At the BEEF-vdW on rescaled rev-vdW-DF2 geometries level, atomic phosphorus incorporated interstitially just below the (0001)-oriented Ti surface (1.9 P atoms/nm², most stable site 2.15 to 4.3 Å deep) (remark: the same calculation in rev-vdW-DF2 missed its lab check on pure metals; magnetic, but relaxed without spin; a whole plane shifted sideways, so it may depend on the slab's size) shows an absorption energy (P taken from gaseous PH3 minus 3/2 H2, negative if exothermic) of -1.51 eV and an energy relative to P on the surface of 0.72 eV.